First-principles data

Calculations on SiHCl3 on mono-F-terminated Si(100)-(2×1), both dimer atoms carrying one F each (coverage 0.85 per nm², intact) with ωB97M-V//r2SCAN+rVV10 (remark: not checked against measurements; at best metastable, as a reacted form is lower in r2SCAN+rVV10) yield an adsorption energy E_ads (negative = exothermic) of -0.35 eV. With ωB97M-V//r2SCAN+rVV10, we obtain for acetic acid adsorbed on α-cristobalite SiO2(101) with 4.9 single silanols per nm² (coverage 0.61 per nm², intact) (remark: the same calculation in r2SCAN+rVV10 missed its lab check) an adsorption energy E_ads (negative = exothermic) of -0.84 eV. With RPA@PBEsol//r2SCAN+rVV10, we obtain for MoO2Cl2 adsorbed on hydroxylated monoclinic HfO2(001), with 7.6 bridging OH per nm² (coverage 0.95 per nm², intact) (remark: not checked against measurements) an adsorption energy E_ads (negative = exothermic) of -1.81 eV. With ωB97M-V//r2SCAN+rVV10, we obtain for adsorbed N2H4 on hydroxylated alpha-Al2O3(0001), 15.3 bridging OH/nm² (coverage 0.73 per nm², intact) (remark: not checked against measurements) an adsorption energy E_ads (negative = exothermic) of -0.64 eV.